W2MoC3 (P-6m2, No. 187) (-1% uniaxial strain along [11-20]) was studied in PBE, where its electronic DOS in a window of about ±0.2 eV centered on the Fermi energy equals 0.172 states/eV per atom, its total energy per atom referenced to zero strain equals 2.151 meV/atom and its σ_uniaxial (tensile > 0) equals -6.217 GPa.